Relaxed structures from a DFT study of a vacancy of Sc next to interstitial H in Sc2O3 (Ia-3)

They can include metastable forms, forms that only their symmetry keeps from distorting, and reference structures, such as a clean host or a free molecule. Many lattices were held, and may come from another functional. Learned potentials proposed many of the starting structures, and made any amorphous part.

A supercell with the defect (1 H, 48 O and 31 Sc atoms, charge -2), relaxed in r2SCAN:
80
Lattice="0 9.8337 0 0 0 -9.8337 -9.8337 0 0" pbc="T T T"
Sc -9.825 0.014 -9.817
Sc -2.443 2.103 -9.822
Sc -9.793 4.9 -9.76
Sc -4.943 4.9 -9.814
Sc -7.396 2.866 -9.746
O -8.583 6.335 -9.085
O -6.315 1.281 -8.891
O -3.493 3.627 -8.886
O -1.384 8.534 -8.905
O -9.004 3.389 -8.643
O -3.637 0.929 -8.452
O -0.969 1.36 -8.532
O -6.131 3.952 -8.461
O -3.982 6.316 -8.543
O -5.841 8.445 -8.549
O -1.318 5.847 -8.428
O -8.526 8.924 -8.441
Sc -4.934 2.479 -7.731
Sc -9.782 7.318 -7.739
Sc -2.087 0.006 -7.383
Sc -2.822 4.918 -7.374
Sc -7.013 9.832 -7.376
H -6.536 5.209 -7.052
Sc -9.778 2.526 -7.013
Sc -4.887 7.41 -7.043
O -6.187 5.811 -6.358
O -8.528 0.907 -6.307
O -1.316 3.995 -6.313
O -3.637 8.907 -6.312
O -5.849 1.377 -6.202
O -3.98 3.526 -6.191
O -0.973 8.478 -6.215
O -8.988 6.454 -6.099
O -6.295 8.51 -5.86
O -1.384 1.304 -5.846
O -3.539 6.22 -5.85
O -8.585 3.505 -5.657
Sc -9.798 4.933 -4.98
Sc -7.445 7.011 -4.95
Sc -4.926 0 -4.91
Sc -0.001 0 -4.932
Sc -7.405 2.107 -4.919
Sc -2.43 2.814 -4.913
Sc -4.887 4.893 -4.877
Sc -2.443 7.734 -4.919
O -3.525 1.288 -3.977
O -6.288 3.622 -3.98
O -1.41 6.219 -3.967
O -8.438 8.545 -3.979
O -5.846 6.304 -3.661
O -8.907 1.365 -3.606
O -0.956 3.527 -3.614
O -3.973 8.445 -3.627
O -6.202 0.933 -3.513
O -3.626 3.974 -3.515
O -8.539 5.862 -3.505
O -1.291 8.9 -3.525
Sc -4.924 2.456 -2.805
Sc -0.005 7.365 -2.808
Sc -2.809 0.001 -2.454
Sc -7.02 4.913 -2.458
Sc -7.74 0.01 -2.447
Sc -2.085 4.918 -2.446
Sc -9.824 2.476 -2.092
Sc -4.917 7.366 -2.109
O -1.289 0.936 -1.39
O -8.53 3.986 -1.401
O -3.627 5.859 -1.398
O -6.2 8.897 -1.406
O -3.975 1.391 -1.291
O -5.846 3.535 -1.305
O -0.958 6.31 -1.299
O -8.909 8.472 -1.309
O -6.299 6.211 -0.958
O -8.433 1.296 -0.934
O -1.401 3.617 -0.948
O -3.527 8.544 -0.942
Sc -4.925 0.007 -0.005
Sc -2.441 7.013 -0.005
Sc -7.406 7.724 -0.006

A supercell with the defect (1 H, 48 O and 31 Sc atoms, charge -2), relaxed in HSE06:
80
Lattice="0 9.8337 0 0 0 -9.8337 -9.8337 0 0" pbc="T T T"
Sc -9.825 0.014 -9.818
Sc -2.442 2.103 -9.822
Sc -9.794 4.9 -9.761
Sc -4.939 4.899 -9.816
Sc -7.396 2.867 -9.745
O -8.596 6.346 -9.094
O -6.312 1.281 -8.887
O -3.49 3.626 -8.883
O -1.384 8.534 -8.902
O -9.002 3.39 -8.642
O -3.635 0.932 -8.456
O -0.971 1.356 -8.532
O -6.121 3.945 -8.469
O -3.979 6.315 -8.543
O -5.842 8.448 -8.549
O -1.319 5.85 -8.43
O -8.525 8.926 -8.445
Sc -4.931 2.477 -7.732
Sc -9.783 7.319 -7.739
Sc -2.087 0.005 -7.383
Sc -2.82 4.918 -7.374
Sc -7.013 9.832 -7.377
Sc -9.779 2.525 -7.013
H -6.524 5.212 -7.047
Sc -4.885 7.411 -7.045
O -6.179 5.813 -6.356
O -8.527 0.906 -6.304
O -1.319 3.994 -6.31
O -3.637 8.904 -6.31
O -5.85 1.374 -6.202
O -3.978 3.529 -6.192
O -0.977 8.48 -6.214
O -8.987 6.451 -6.099
O -3.54 6.221 -5.852
O -6.293 8.507 -5.865
O -1.383 1.304 -5.849
O -8.597 3.494 -5.647
Sc -9.8 4.932 -4.977
Sc -4.926 0 -4.911
Sc -0.001 0 -4.931
Sc -7.407 2.106 -4.917
Sc -2.43 2.813 -4.913
Sc -4.886 4.892 -4.877
Sc -7.449 7.012 -4.95
Sc -2.443 7.733 -4.919
O -3.526 1.288 -3.974
O -6.286 3.621 -3.978
O -1.411 6.22 -3.962
O -8.44 8.544 -3.976
O -5.849 6.3 -3.661
O -8.906 1.361 -3.603
O -0.962 3.528 -3.61
O -3.971 8.448 -3.627
O -6.201 0.935 -3.516
O -3.626 3.972 -3.519
O -8.539 5.866 -3.506
O -1.292 8.897 -3.526
Sc -4.924 2.456 -2.805
Sc -0.006 7.365 -2.806
Sc -2.808 0.001 -2.454
Sc -7.02 4.913 -2.458
Sc -7.74 0.01 -2.447
Sc -2.087 4.918 -2.446
Sc -9.823 2.476 -2.092
Sc -4.917 7.366 -2.11
O -1.29 0.939 -1.387
O -8.529 3.984 -1.398
O -3.627 5.863 -1.397
O -6.2 8.894 -1.404
O -3.972 1.388 -1.292
O -5.847 3.538 -1.308
O -0.963 6.309 -1.3
O -8.907 8.477 -1.312
O -1.4 3.616 -0.952
O -6.296 6.212 -0.962
O -8.435 1.297 -0.937
O -3.528 8.544 -0.946
Sc -4.925 0.007 -0.005
Sc -2.441 7.014 -0.005
Sc -7.407 7.725 -0.008

A supercell with the defect (1 H, 48 O and 31 Sc atoms, charge -2), relaxed in PBEsol:
80
Lattice="0 9.8337 0 0 0 -9.8337 -9.8337 0 0" pbc="T T T"
Sc -9.826 0.016 -9.817
Sc -2.444 2.097 -9.822
Sc -9.796 4.898 -9.761
Sc -4.94 4.901 -9.816
Sc -7.397 2.87 -9.744
O -8.596 6.345 -9.099
O -6.311 1.287 -8.887
O -3.495 3.626 -8.885
O -1.382 8.533 -8.902
O -9 3.39 -8.639
O -3.636 0.931 -8.455
O -0.971 1.359 -8.533
O -6.128 3.96 -8.452
O -3.98 6.314 -8.541
O -5.84 8.45 -8.548
O -1.317 5.848 -8.431
O -8.524 8.928 -8.445
Sc -4.93 2.479 -7.734
Sc -9.783 7.319 -7.747
Sc -7.005 -0.001 -7.376
Sc -2.082 0.006 -7.382
Sc -2.827 4.92 -7.373
H -6.466 5.177 -7.09
Sc -9.779 2.525 -7.003
Sc -4.884 7.411 -7.037
O -6.172 5.806 -6.365
O -8.527 0.906 -6.303
O -1.317 3.995 -6.309
O -3.636 8.908 -6.307
O -5.849 1.375 -6.201
O -3.978 3.53 -6.192
O -0.976 8.48 -6.213
O -8.99 6.452 -6.101
O -6.292 8.507 -5.863
O -1.381 1.305 -5.848
O -3.533 6.222 -5.85
O -8.598 3.495 -5.64
Sc -9.803 4.935 -4.977
Sc -7.448 7.003 -4.956
Sc -4.926 0.001 -4.909
Sc -7.407 2.098 -4.915
Sc -2.43 2.82 -4.912
Sc -4.885 4.896 -4.875
Sc -2.442 7.741 -4.917
Sc -0.001 9.832 -4.931
O -3.528 1.289 -3.975
O -6.285 3.621 -3.977
O -1.41 6.222 -3.96
O -8.44 8.541 -3.979
O -5.847 6.301 -3.661
O -8.909 1.361 -3.603
O -0.961 3.53 -3.611
O -3.972 8.449 -3.625
O -6.202 0.934 -3.514
O -3.625 3.973 -3.517
O -8.538 5.863 -3.51
O -1.291 8.9 -3.526
Sc -4.924 2.457 -2.81
Sc -0.005 7.364 -2.813
Sc -2.814 0.002 -2.454
Sc -7.014 4.914 -2.457
Sc -7.746 0.009 -2.448
Sc -2.082 4.919 -2.445
Sc -9.825 2.477 -2.086
Sc -4.918 7.367 -2.104
O -1.29 0.938 -1.386
O -8.528 3.986 -1.395
O -3.627 5.863 -1.395
O -6.201 8.897 -1.403
O -3.974 1.388 -1.292
O -5.845 3.539 -1.302
O -0.961 6.307 -1.299
O -8.91 8.477 -1.311
O -1.4 3.616 -0.95
O -6.296 6.213 -0.96
O -8.435 1.298 -0.934
O -3.53 8.544 -0.944
Sc -4.925 0.008 -0.004
Sc -2.441 7.009 -0.005
Sc -7.408 7.735 -0.008

A supercell with the defect (1 H, 48 O and 31 Sc atoms, charge -2), relaxed in RPBE:
80
Lattice="0 9.8337 0 0 0 -9.8337 -9.8337 0 0" pbc="T T T"
Sc -9.824 0.016 -9.816
Sc -2.445 2.104 -9.82
Sc -9.789 4.903 -9.754
Sc -4.949 4.904 -9.808
Sc -7.396 2.872 -9.742
O -8.555 6.316 -9.063
O -6.323 1.285 -8.892
O -3.494 3.633 -8.89
O -1.392 8.539 -8.908
O -8.997 3.394 -8.635
O -5.839 8.438 -8.553
O -0.965 1.371 -8.533
O -3.985 6.326 -8.546
O -3.642 0.929 -8.442
O -6.147 3.975 -8.433
O -1.312 5.846 -8.42
O -8.531 8.927 -8.433
Sc -4.938 2.483 -7.73
Sc -9.777 7.316 -7.738
Sc -7.011 -0.001 -7.375
Sc -2.088 0.006 -7.383
Sc -2.824 4.92 -7.373
H -6.509 5.176 -7.091
Sc -9.774 2.529 -7.011
Sc -4.893 7.406 -7.041
O -6.196 5.794 -6.379
O -8.533 0.907 -6.315
O -1.312 3.997 -6.32
O -3.643 8.909 -6.32
O -5.847 1.386 -6.197
O -3.983 3.517 -6.189
O -0.971 8.467 -6.213
O -8.987 6.447 -6.105
O -6.305 8.51 -5.859
O -1.392 1.299 -5.843
O -3.535 6.215 -5.847
O -8.559 3.525 -5.675
Sc -9.796 4.931 -4.983
Sc -7.446 7.002 -4.958
Sc -4.927 0 -4.909
Sc -7.406 2.11 -4.921
Sc -2.429 2.814 -4.912
Sc -4.892 4.892 -4.881
Sc -2.444 7.733 -4.92
Sc 0 9.832 -4.932
O -3.518 1.284 -3.98
O -6.298 3.625 -3.979
O -1.42 6.215 -3.969
O -8.428 8.546 -3.984
O -5.844 6.312 -3.67
O -8.912 1.375 -3.61
O -0.952 3.52 -3.616
O -3.976 8.438 -3.631
O -6.198 0.931 -3.505
O -3.63 3.978 -3.509
O -8.543 5.856 -3.501
O -1.287 8.903 -3.517
Sc -4.925 2.457 -2.804
Sc -0.004 7.364 -2.81
Sc -2.808 0.002 -2.454
Sc -7.019 4.914 -2.457
Sc -7.741 0.01 -2.448
Sc -2.085 4.919 -2.445
Sc -9.823 2.478 -2.089
Sc -4.918 7.366 -2.11
O -1.285 0.934 -1.396
O -8.533 3.993 -1.404
O -3.632 5.857 -1.404
O -6.197 8.901 -1.413
O -3.977 1.4 -1.287
O -5.843 3.527 -1.293
O -0.952 6.318 -1.293
O -8.913 8.464 -1.304
O -6.308 6.21 -0.958
O -8.423 1.296 -0.929
O -1.409 3.622 -0.942
O -3.52 8.548 -0.939
Sc -4.926 0.009 -0.005
Sc -2.441 7.014 -0.005
Sc -7.406 7.723 -0.002
